{"formula": "ordered Al₀.₂₅In₀.₇₅P", "sg": "P-43m", "xc": "PBE+D3(BJ)", "remark": "doubtful: it includes the strain energy of another functional's geometry", "energy of mixing from AlP and InP in the F-43m structure [meV/atom]": 8.969}